DFT results

surface reaction RuCl4(ads) + AlH2(ads) → AlH2Cl(ads) + RuCl3(ads) on Al/Ru-terminated RuAl(110) | optB88-vdW//rev-vdW-DF2 (remark: this method puts whole depositions too far uphill) | ΔE_rxn (species adsorbed separately): -0.39 eV
geminal-silanol-terminated α-quartz SiO2(0001) (9.7 OH nm⁻²), etch step (*O)SiF3 + HCl(g) + NH3(g) → *OH + NH3(g) + SiClF3(g) (HCl breaking the last Si-O back bond, with NH3 as the proton's relay; once the site has reacted with 1 HF), 1.44 nm² surface cell | HSE06-D3(BJ)//r2SCAN+rVV10 (remark: not checked against measurements) | ΔE (separated reactants → separated products): 0.25 eV | final-state energy relative to the separated reactants (products still adsorbed): -0.21 eV | ΔE_des for removal of both gas-phase products: 0.46 eV
monoclinic ZrO2(-111) with a bridging hydroxyl coverage of 4.5 OH/nm², reaction O-H* + O-ZrBr3* → (O)2ZrBr2* + HBr (later ligand exchange; following O-H* + ZrBr4 → O-ZrBr3* + HBr; the grafted Zr is bonded to two O and one OH of the surface), 1.33 nm² surface cell | ωB97M-V//r2SCAN+rVV10 (remark: not checked against measurements; may be largely strain; the initial surface has a lower form) | reaction energy to the separated products: 2.05 eV | reaction energy to the adsorbed products, before desorption: 1.45 eV
CH2C(O)CHC(CH)O* + O* → CH2C(O)CHC(C)O* + OH* on Rh(100) | RPBE//rev-vdW-DF2 (remark: not checked against measurements) | ΔE_rxn (species adsorbed separately): -0.38 eV
Si3H8* → SiH3SiH2* + SiH3* on Br-precovered, Si-terminated NbSi2(10-12) (6.5 Br/nm²), surface cell area 1.53 nm² | r2SCAN+rVV10//rev-vdW-DF2 (remark: not checked against measurements; the surface itself rearranges; an adsorbed state may be short-lived; the layer rearranges into a higher form than its reference, and a lower one may exist) | ΔE_rxn (species adsorbed separately): -0.35 eV
dissociation of adsorbed CH3CH2OH into adsorbed CH3CHOH and H on the Ru(0001) surface precovered with 1.9 MeCp ligands per nm², surface cell area 1.59 nm² | RPBE//rev-vdW-DF2 (remark: not checked against measurements) | ΔE_rxn (species adsorbed separately): 0.15 eV
bare GaSb(110) surface, etch step (*Sb)2(*SbH)GaCl → the surface without it + GaCl(g) (GaCl leaving; once the site has reacted with 1 HCl), 1.58 nm² surface cell | RPBE//r2SCAN+rVV10 (remark: not checked against measurements; it's only for a move to another site) | reaction energy to the adsorbed products, before desorption: 0.54 eV
amorphous-phase SrTiO3, reaction Sr-O + HCl → Sr-Cl + H-O of one molecule with one Sr-O bond, averaged over 3 representative bonds | rev-vdW-DF2 on r2SCAN+rVV10 geometries (remark: the same calculation in r2SCAN+rVV10 missed its lab check on reaction energies; a learned potential made the glass; the search is unsure in glasses with a metal; at some sites the attacked bond doesn't fully break; at some sites it includes a lasting rearrangement of the glass) | E(product) − E(empty glass) − E(free molecule): -0.16 eV
Si3N4 (amorphous, surface F: 4.3 nm⁻², surface NH: 4.3 nm⁻²), etch step (*N)2(*NH)SiF + H2O(g) → (*N)2SiF(OH)···*NH2 (H2O adding across the Si-N back bond (to *NH)), at the reacting Si, whose initial neighbours F, N, N and N sit at 1.59, 1.69, 1.80 and 1.84 Å, lateral cell area 1.16 nm² | RPBE//r2SCAN+rVV10 (remark: not checked against measurements; its edge-sharing tetrahedra may be unusually reactive; one patch of a glass that a learned potential made; one site of one small amorphous model; other bonds change too; the surface is metastable, as it has a lower form) | reaction energy ΔE_r (product relative to isolated reactants): -2.21 eV
reaction Ir(EtCp)(cod)* + O* → Ir(cod)* + cyclo[C(CH2CH3)(O)CHCHCHCH]* on Ir(100), cod: 1,5-cyclooctadiene | RPBE//rev-vdW-DF2 (remark: this method puts whole depositions too far uphill) | ΔE_rxn (species adsorbed separately): -2.67 eV
N–O bond scission of NO* to N* + O* over Pt(111) | optB88-vdW//rev-vdW-DF2 (remark: not checked against measurements) | ΔE_rxn (species adsorbed separately): -0.05 eV
Al(CH3)3* + ZrF4* → Al(CH3)3F* + ZrF3* over Al-terminated ZrAl3(110) in the D0_23 structure | RPBE//rev-vdW-DF2 (remark: this method puts whole depositions too far uphill) | ΔE_rxn (species adsorbed separately): 0.64 eV
amorphous-phase LaAlO3, reaction Al-O + H2 → Al-H + H-O of one molecule with one Al-O bond, attack on the Al of one AlO4 unit, at a 1.71 Å bond selected for a low-lying product, leaving O shared by 1 Al and 2 La at 128° and 130° to that bond | PBE0-D3(BJ) on r2SCAN+rVV10 geometries (remark: the same calculation in r2SCAN+rVV10 missed its lab check on reaction energies; a learned potential made the glass; other bonds change too; the search is unsure in glasses with a metal; the molecule splits at another bond first; the attacked bond doesn't fully break) | E(product) − E(empty glass) − E(free molecule): -0.22 eV
reaction Al(acac)Cl2* → Al(acac)Cl* + Cl* on Al/Cu-terminated η2-CuAl(001) (axes b < c < a), acac: acetylacetonate | optB88-vdW//rev-vdW-DF2 (remark: this method puts whole depositions too far uphill) | ΔE_rxn (species adsorbed separately): -0.27 eV
the reaction cyclo[CH(SiI)CHCHCHCH]* → cyclo[CH(Si)CHCHCHCH]* + I* on Co/Si-terminated CoSi2(110) | rev-vdW-DF2 (remark: not checked against measurements) | ΔE_rxn (species adsorbed separately): -0.22 eV
amorphous-phase Y2O3, reaction Y-O + HCl → Y-Cl + H-O of one molecule with one Y-O bond, single representative site, r(Y–O) = 2.16 Å, 5 O on the attacked Y, 4 Y on the leaving O, angles to the bond 103°/116°/137° | r2SCAN on r2SCAN+rVV10 geometries (remark: the same calculation in r2SCAN+rVV10 missed its lab check on reaction energies; a learned potential made the glass; other bonds change too; the search is unsure in glasses with a metal; the molecule falls apart with no barrier; the attacked bond doesn't fully break; includes a lasting rearrangement of the glass) | E(product) − E(empty glass) − E(free molecule): -0.02 eV
the reaction SiF4* → SiF3* + F* on Si-terminated PtSi(011) (axes b < a < c) precovered with 10.1 Si per nm², 1.58 nm² cell | optB88-vdW//rev-vdW-DF2 (remark: not checked against measurements) | ΔE_rxn (species adsorbed separately): -0.71 eV
bare W(110) surface, reaction NMe2* → NMe* + CH3* (ligand's decomposition on a metal; following HNMe2 → NMe2* + H), 1.13 nm² surface cell | rev-vdW-DF2//r2SCAN+rVV10 (remark: not checked against measurements) | E_rxn: -1.39 eV | reaction energy into the product at the optimal site identified: -1.52 eV
Si22C22O33H66 supercell representing low-k OSG (SiCOH) with one terminal methyl per Si, reaction Si-O + H2S → Si-SH + H-O of one molecule with one Si-O bond, averaged over 3 representative bonds | r2SCAN on r2SCAN+rVV10 geometries (remark: the same calculation in r2SCAN+rVV10 missed its lab check on reaction energies; the glass is a bond-switching model) | E(product) − E(empty glass) − E(free molecule): 1.17 eV
CH3CH(ads) → CH3C(ads) + H(ads) on Al-terminated Ni2Al3(10-11) | RPBE//rev-vdW-DF2 (remark: not checked against measurements) | ΔE_rxn (species adsorbed separately): -0.24 eV
(100)-oriented LiF surface, ligand transfer F* + PCl3 → Cl* + PFCl2, which hands Cl to a top Li atom (originally bonded to 5 F), 1.18 nm² surface cell | rev-vdW-DF2//r2SCAN+rVV10 (remark: not checked against measurements; the product has a lower form) | ΔE_rxn (separated reactants → separated products): 1.58 eV
elementary step (CH3)2NNH2* + * → CH3N(CH2)NH2* + H* on Ni(111) | r2SCAN+rVV10//rev-vdW-DF2 (remark: not checked against measurements) | ΔE_rxn (species adsorbed separately): -0.17 eV
the reaction SiCl3OH* → SiCl2OH* + Cl* on Si-terminated Mo5Si3(110) | r2SCAN+rVV10//rev-vdW-DF2 (remark: not checked against measurements) | ΔE_rxn (species adsorbed separately): -1.66 eV
Ni(tmeda)Cl2* + AlH2* → Ni(tmeda)Cl* + AlH2Cl* on NiAl(100) (Al-terminated), tmeda: tetramethylethylenediamine | r2SCAN+rVV10//rev-vdW-DF2 (remark: this method puts whole depositions too far uphill) | ΔE_rxn (species adsorbed separately): -0.12 eV